Computed values

We ran SCAN on a free-standing 2D crystal of MgSn₂GeO₄ (remark: doubtful: the cell and its end members may not have kept one structure) and found that its energy of mixing from MgSn3O4 and MgGe3O4 as such sheets is 6.558 meV/atom.
When a free-standing 2D crystal of MgSnGe₂O₄ is calculated with HSE06 (remark: doubtful: it includes the strain energy of another functional's geometry), the energy of mixing from MgSn3O4 and MgGe3O4 as such sheets is -1.932 meV/atom.